First-principles data

Na2Y2O(BO3)2 (P21/c) (temperature: 300, mass of: Na, mass: 3.0) was studied in Boltzmann equation in r2SCAN, with Na's mass set to 3, where its smallest principal component of the lattice thermal conductivity tensor at 300 K from the Boltzmann transport equation with r²SCAN and a modified mass for one element equals 1.44 W/m-K, its isotopically pure average lattice thermal conductivity at 300 K (r2SCAN, BTE, one element's mass changed) equals 2.09 W/m-K, its average phonon linewidth-to-frequency ratio at 300 K from the r2SCAN Boltzmann transport equation with the mass of one element modified equals 4.32 %, its wave-like tunneling fraction of the lattice thermal conductivity at 300 K from the Boltzmann transport equation in r2SCAN with the mass of one element altered equals 27.27 %, its r2SCAN BTE 4ph share of heat-carrying phonon scattering at T = 300 K with mass substitution on one element equals 16.2 % and its phonon MFP at 50% κL accumulation at 300 K from the r2SCAN BTE with the atomic mass of one element modified equals 16.4 nm.